DFT results

When Fe on Al's site in MgAl2O4 spinel (Fd-3m) is calculated with HSE06 (remark: this method missed its lab check on levels), the no-phonon line energy for hole trapping by the defect in charge state -1 is 4.29 eV, the lattice relaxation energy for hole capture by the -1 charge state is 1.18 eV, the mean phonon energy Eph for capture of a hole by the -1 charge state is 77 meV, the Huang–Rhys factor (lower bound) for hole capture in the -1 charge state is 15.3, the classical NMP hole-capture barrier (initial charge state -1) is 2.05 eV and the emission peak energy for radiative hole capture in charge state -1 is 3.11 eV.
When interstitial P (P_i) in 2H-molybdenum disulfide (#194) is calculated with DD-RSH-CAM (remark: a lower state may be missing; this method missed its lab check on levels), the ZPL of the conduction-band-to-defect transition (initial charge state 0) is 1.27 eV, the dFC (electron capture, initial charge state 0) is 0.08 eV, the mean energy of the phonons coupled to electron capture by a center of charge 0 is 45 meV, the lower bound on the Huang–Rhys factor S for electron capture in charge state 0 is 1.8, the classical activation energy for non-radiative electron capture by a centre of charge 0 is 4.46 eV and the luminescence peak if a centre of charge 0 captures an electron radiatively is 1.19 eV.
When a Bi-for-P substitution (Bi_P) in gallium aluminum phosphide (GaAl3P4) (#215) (ordered alloy) is calculated with DD-RSH-CAM, the ZPL of the conduction-band-to-defect transition (initial charge state +1) is 2.15 eV, the dFC (electron capture, initial charge state +1) is 0.33 eV, the mean energy of the phonons coupled to electron capture by a center of charge +1 is 32 meV, the lower bound on the Huang–Rhys factor S for electron capture in charge state +1 is 10.2, the classical activation energy for non-radiative electron capture by a centre of charge +1 is 2.55 eV and the luminescence peak if a centre of charge +1 captures an electron radiatively is 1.82 eV.
We ran HSE06 on Mg on Li's site in ferroelectric LiNbO3 (R3c) (remark: this method missed its lab check on levels) and found that its no-phonon line energy for hole trapping by the defect in charge state 0 is 4.72 eV, its lattice relaxation energy for hole capture by the 0 charge state is 0.65 eV, its mean phonon energy Eph for capture of a hole by the 0 charge state is 79 meV, its Huang–Rhys factor (lower bound) for hole capture in the 0 charge state is 8.3, its classical NMP hole-capture barrier (initial charge state 0) is 6.34 eV and its emission peak energy for radiative hole capture in charge state 0 is 4.07 eV.
When Er on Zr's site in HfZrO4 (Cmmm) is calculated with r2SCAN with HSE06 band edges + a polaron self-interaction correction (remark: this method missed its lab check on levels), the ZPL of the conduction-band-to-defect transition (initial charge state 0) is 4.74 eV, the dFC (electron capture, initial charge state 0) is 1.17 eV, the mean energy of the phonons coupled to electron capture by a center of charge 0 is 49 meV, the lower bound on the Huang–Rhys factor S for electron capture in charge state 0 is 24.0, the classical activation energy for non-radiative electron capture by a centre of charge 0 is 2.72 eV and the PL band width W(300 K) for electron capture by the 0 state is 0.66 eV.
We ran HSE06 on interstitial Zn (Zn_i) in tungstenite (tungsten disulfide) (#194) (remark: a lower state may be missing; this method missed its lab check on levels) and found that its no-phonon line energy for hole trapping by the defect in charge state 0 is 0.92 eV, its lattice relaxation energy for hole capture by the 0 charge state is 0.02 eV, its emission peak energy for radiative hole capture in charge state 0 is 0.89 eV and its emission bandwidth at 300 K for hole capture by a center of charge 0 is 0.08 eV.
We ran r2SCAN with HSE06 band edges on a Ni-for-Al substitution (Ni_Al) in indium aluminum nitride (InAl7N8) (#8) (ordered-alloy cell, site 2a, N coordination number 4, mean interatomic distance to these N atoms 1.91 Å) (remark: this method missed its lab check on levels) and found that its no-phonon line energy for hole trapping by the defect in charge state -1 is 2.32 eV, its lattice relaxation energy for hole capture by the -1 charge state is 0.51 eV, its mean phonon energy Eph for capture of a hole by the -1 charge state is 75 meV, its Huang–Rhys factor (lower bound) for hole capture in the -1 charge state is 6.7, its classical NMP hole-capture barrier (initial charge state -1) is 1.63 eV and its emission bandwidth at 300 K for hole capture by a center of charge -1 is 0.49 eV.
When a Mo-for-Cd substitution (Mo_Cd) in wurtzite cadmium selenide (#186) is calculated with HSE06, the no-phonon line energy for hole trapping by the defect in charge state +1 is 0.86 eV, the lattice relaxation energy for hole capture by the +1 charge state is 0.44 eV, the mean phonon energy Eph for capture of a hole by the +1 charge state is 21 meV, the Huang–Rhys factor (lower bound) for hole capture in the +1 charge state is 21.0, the classical NMP hole-capture barrier (initial charge state +1) is 0.10 eV and the emission peak energy for radiative hole capture in charge state +1 is 0.42 eV.